## Bi<sub>2</sub>Au<sub>2</sub>AgK<sub>2</sub>Fr (C2/m, no. 12)
PBEsol results
conduction-band effective mass: 0.16 m_e

## Al<sub>5</sub>As<sub>3</sub>Sb<sub>2</sub> (Imm2, no. 44)
optPBE-vdW results
conduction-band effective mass: 0.35 m_e

## Ba<sub>2</sub>GeO<sub>2</sub>Te<sub>2</sub> (P2<sub>1</sub>/m, no. 11)
mTASK results
conduction-band effective mass: 0.25 m_e

## Mg<sub>6</sub>S<sub>5</sub>Te (C222, no. 21)
PBEsol results
conduction-band effective mass: 0.27 m_e

## W<sub>4</sub>Se<sub>7</sub>S (Cm, no. 8)
rev-vdW-DF2 results
remark: doubtful
conduction-band effective mass: 0.48 m_e

## ScInS3 (Cmc21), sheet, 2 layers
LDA results
conduction-band effective mass: 0.48 m_e

## PbO (P6<sub>3</sub>mc, no. 186)
r²SCAN results
conduction-band effective mass: 0.54 m_e

## H<sub>4</sub>NI phase III, nanosheet, 1-layer
HISS results
conduction-band effective mass: 0.52 m_e

## PdRb<sub>2</sub>H<sub>4</sub> (P4<sub>2</sub>/mnm, no. 136)
SCAN results
conduction-band effective mass: 0.96 m_e

## KRbSn2S2O (C2/m)
r²SCAN results
conduction-band effective mass: 0.27 m_e

## SnBe<sub>2</sub>SiAs<sub>4</sub> (I-4, no. 82)
PBEsol results
conduction-band effective mass: 0.29 m_e

## Sb6SeTe8 (C2/m), sheet, 1 layer
r²SCAN+D3(BJ) results
conduction-band effective mass: 0.12 m_e